Simulation summary

Formula	Symmetry	Case	Method	Remark	Result
4H-SiC (P63mc) with B on 2.78% of the Si sites (1.3×10²¹ cm⁻³)	-	periodic array of neutral dopants, site beside 4 C (hexagonal), at the undoped r2SCAN lattice, site symmetry 3m	r2SCAN	not checked against measurements; another form is close in energy, and other methods may prefer it	average distance from B to its nearest neighbors 1.773 Å; distance from B to its closest neighboring atom 1.754 Å; length of the longest bond between boron and its nearest neighbours 1.779 Å; B off-center displacement 0.02 Å; ⟨d_NN⟩ of the replaced atom in the pure host 1.888 Å; mean lattice strain Δa/a on cell relaxation -0.279 %
a-InGaZnO4 (6.9 OH/nm²)	-	reaction O-H* + SnMe4 → O-SnMe3* + CH4 (first ligand exchange), computational cell spanning 1.16 nm^2	r2SCAN+rVV10	one patch of a glass that a learned potential made	post-reaction bond distance R(Sn-O) of the newly formed bond 2.05 Å
NH_Se defect in free-standing single-layer 2H-WSe2	-	-	rev-vdW-DF2	a lower bound, as the guest's own compounds aren't counted; not checked against measurements	E_form (neutral), W-rich, N from N2(g) and H from H2(g) -1.06 eV; E_form (neutral), Se-rich, N from N2(g) and H from H2(g) -0.32 eV
otherwise clean germanium(001)-2×1 with one carbon atom bonded to the first atom as its dimer partner	-	reaction H* + H* → H2(g) (recombinative desorption) at neighbouring atoms of two dimers in one row (Ge-H and Ge-H), 2.56 nm² simulation cell	transition-state theory on HSE06-D3(BJ)//r2SCAN+rVV10	r2SCAN+rVV10 missed its lab check on barriers; a spin crossing wasn't calculated	decadic logarithm of the kinetic constant for passing over the barrier, k in s⁻¹, at 300 °C -1.3; decadic logarithm of the kinetic constant for passing over the barrier, k in s⁻¹, at 400 °C 0.9; decadic logarithm of the kinetic constant for passing over the barrier, k in s⁻¹, at 500 °C 2.6
wurtzite AlN	P6_3mc, no. 186	Pt at the Al position, orientationally averaged, 1×10²⁰ cm⁻³ defects in the -3 charge state, Pt displaced from the lattice site on relaxation, without phonon–carrier scattering	HSE06 (partly with r2SCAN force constants) + T-matrix and Boltzmann transport	the same calculation in r2SCAN missed its lab check on dopants that give free carriers	phonon thermal conductivity at 300 K with the defect's mass mismatch but unchanged force constants 119 W/m·K
gaseous SFCl	-	name: chlorofluorosulfur	PBE0-D3(BJ)//ωB97X-D3(BJ)	this method's mean absolute error is over its lab check's limit	adiabatic electron affinity (AEA) 1.87 eV
amorphous indium-gallium oxide (1:5 In:Ga)	-	O atom (of a hydroxyl; neighbours Ga at 1.90 Å (which has 4 O), Ga at 1.93 Å (5 O); H at 0.997 Å; 1.0 Å from the defect) at an O vacancy holding two H (charge +2; as one H on metal and a hydroxyl; the missing O was bonded to 1 In and 3 Ga; nearest metals Ga at 1.9 Å, Ga at 2.2 Å, Ga at 2.3 Å, In at 2.5 Å and Ga at 3.6 Å)	LAK ΔSCF on r2SCAN geometries	a learned potential made the glass; without the cell's charged background, about 0.2 eV higher per unit of positive charge	O 1s XPS binding energy shift vs. the mean over O atoms in the defect-free film 2.08 eV
reaction Rh(acac)3* → Rh(CH3C(O)CHC(CH2)O)(acac)2* + H* on Rh(111) precovered with 5.7 CO per nm²	-	1.57 nm² cell, acac: acetylacetonate	harmonic transition-state theory on optB88-vdW//rev-vdW-DF2	the same calculation in rev-vdW-DF2 missed its lab check on clean surfaces' barriers; any barrier to entering the layer is left out; may be too fast, as any rise to the separated fragments isn't counted	log10 of the unblocked reaction probability per gas-surface encounter at 300 °C (no blocking by the layer) 0.0
bcc W(110)/hcp Ti(0001) (7 ML)/bcc W(110) junction	-	layers bottom-up, 15:14:15 surface cells, max. strain 1.3%, close-packed directions parallel	r2SCAN	this method missed its lab check; an idealized interface	work of adhesion between the titanium and the upper tungsten 5.11 J/m²
monoclinic HfO2	P2_1/c, no. 14	O monovacancy adjacent to Sn at the Hf position, ground-state structure at each charge state q	HSE06	its two charges lie on unlike sites or axes; it may have changed its form; not checked against measurements	(+2/0) charge transition level above the VBM at -2% biaxial strain in the (001) plane 3.041 eV
the reaction Al(CH3CH(CH2)CH3)3* + TiI4* → Al(CH3CH(CH2)CH3)3I* + TiI3* on Al-terminated γ-TiAl(110)	-	-	harmonic transition-state theory on r2SCAN+rVV10//rev-vdW-DF2	the same calculation in rev-vdW-DF2 missed its lab check on barriers; the energy of spin polarization is rev-vdW-DF2's; the program warned about an electronic state; close to its periodic image, so may depend on the cell's size; only an estimate, as no saddle converged; the slab's lower magnetic state isn't used	base-10 logarithm of the per-site reverse rate constant in s⁻¹ at 300 °C and unit coverages -0.8
breaking of the germanium-germanium bond in Ge(GeH3)3-GeH3 (a molecular model of germanium) by liquid water	-	extra explicit H2O: 3, medium: pure water, mechanism: direct with no adduct, not the lowest path found	LC-ωPBE-D3(BJ)/SMD//B3LYP-D4	this method missed its lab check; ωB97M-V's barriers for Ge and SiGe are far above those from measured etch rates	Gibbs free energy barrier at 25 °C (largest rise from the reactants or any preceding minimum) 216.1 kJ mol⁻¹
reactant complex of the gas-phase oxidative addition Rh(C2H4)Cp + HI → RhH(C2H4)CpI	-	S = 0	ωB97X-D3(BJ)	-	molar entropy at 298 K and 1 bar referenced to the isolated reactants -137.4 J/(mol K); sum of Hirshfeld charges on the atoms of the first reactant -0.16 e
product complex of the gas-phase ligand exchange Ir(hfac)(CO)2 + AlH3 → IrH(CO)2 + AlH2(hfac)	-	singlet; hfac: hexafluoroacetylacetonate	ωB97X-D3(BJ)	-	scissile Ir–O bond distance 3.36 Å; bond order (Mayer) of the Ir–O bond broken on going from reactants to products 0.00; scissile Al–H bond distance 2.11 Å; bond order (Mayer) of the Al–H bond broken on going from reactants to products 0.24; separation of the iridium and hydrogen atoms between which the reaction forms a bond 1.66 Å; Mayer bond order of the Ir–H bond formed in the reaction 0.65
*SiFI₂ → *SiI₂ + *F on t-MoSi₂(112) (tetragonal phase, Si-terminated)	-	-	harmonic transition-state theory on optB88-vdW//rev-vdW-DF2	the same calculation in rev-vdW-DF2 missed its lab check on barriers; only an estimate, as no saddle converged	200 °C forward rate constant, log10(k/s⁻¹) 7.7; 300 °C forward rate constant, log10(k/s⁻¹) 8.6; 400 °C forward rate constant, log10(k/s⁻¹) 9.2
silicon-rich hydrogenated amorphous silicon nitride (SiN:H) with 13% H (modelled as Si52N56H16)	-	reaction Si-Si + H2O → Si-OH + H-Si of one molecule with one Si-Si bond, at one 2.5 Å bond picked as typical, with the attacked Si bonded to 3 N and 1 Si, and the leaving Si to 3 N and 1 Si at angles of 81°, 109° and 133° to the bond	r2SCAN on r2SCAN+rVV10 geometries	the same calculation in r2SCAN+rVV10 missed its lab check on reaction energies; the glass is a bond-switching model; the attacked bond doesn't fully break	reaction energy ΔE referenced to the isolated molecule and the bare glass, negative if favorable -0.26 eV